Q: What does PBEsol+DMFT give for Ru5Ir2Ni3 (P3m1, no. 156)?
A: The maximum long-time d-shell magnetic moment in the paramagnetic phase is 0.346 μ_B and the maximum instantaneous local moment of a d shell is 1.581 μ_B.

Q: What does PBEsol give for a neutral Sn vacancy in Ag5InSn (P4/mmm) (28-atom cell, from the pure elements) (remark: doubtful)?
A: The ΔE_f is 1.34 eV.